DFT results

monoclinic BiF8In(001) surface (space group C2, #5) by HSE06, as a correction to r2SCAN+rVV10 (remark: the crystal distorts in a learned potential) => ionization energy I from DFT-HSE06 11.18 eV, electron affinity χ of the lowest-energy surface calculated with HSE06 7.58 eV
Sr2La2CuO2N2 (space group I4/mmm) by r2SCAN meta-GGA => bulk modulus K 106 GPa
cubic HfNi4Zn (space group F-43m, #216) by r2SCAN meta-GGA => G 82 GPa, Young's modulus 215 GPa
CdSiAs2 (space group Pna21) by a search for surface states (r2SCAN) (remark: may differ on a face or cut of like energy) => calculated surface Eg with a semi-local functional 1.19 eV